Calculated properties

With r2SCAN (VASP), we obtain for H_i at the (111) ESF in germanium in Fd-3m (charge q = +1, vs. its ground-state bulk site) (remark: not checked against measurements) a relative energy of the site adjacent to 2 germanium atoms at a distance of 11.5 Å from the middle of the fault of 0.003 eV.
Calculations on interstitial Li at the intrinsic stacking fault on (111) in Si in Fd-3m (charge +1, relative to its lowest site in the bulk) with r2SCAN (VASP) (remark: not checked against measurements) yield a relative energy of the site adjacent to 6 silicon atoms at a distance of 1.6 Å from the middle of the fault of -0.146 eV, a relative energy of the site adjacent to 4 silicon atoms at a distance of 4.3 Å from the middle of the fault of -0.013 eV, a relative energy of the site adjacent to 4 silicon atoms at a distance of 5.1 Å from the middle of the fault of -0.008 eV and a relative energy of the site adjacent to 4 silicon atoms at a distance of 10.6 Å from the middle of the fault of 0.000 eV.
Calculations on substitutional B on the C site at the (111) intrinsic stacking fault in silicon carbide in F-43m (-1 charge state, referenced to the corresponding bulk site on the energetically favored side of the polar fault) with PBEsol on rescaled r2SCAN geometries (VASP) (remark: not checked against measurements; uncertain by about 0.01 eV from the potential step across the fault) yield a site energy at 0.3 Å from the fault center toward the anion face (hexagonal stacking) of 0.057 eV, an E_site at d = 2.2 Å from the fault center (cation-face side, hexagonal layer) of 0.209 eV and a relative energy of the site in a cubic-stacked layer 2.8 Å from the fault centre towards the anion-terminated face of -0.036 eV.
Calculations on Si replacing Ga at the coherent twin interface with (111) twin plane in gallium arsenide in F-43m (rotation twin, charge state +1, relative to the same bulk site on the lower-energy side of the polar boundary) with PBEsol on rescaled r2SCAN geometries (VASP) (remark: not checked against measurements; uncertain by about 0.005 eV from the potential step across the fault) yield a site energy at 1.2 Å from the fault center toward the anion face (hexagonal stacking) of 0.001 eV and a segregation energy in a cubic-stacked layer 2.0 Å from the fault centre towards the cation face of -0.019 eV.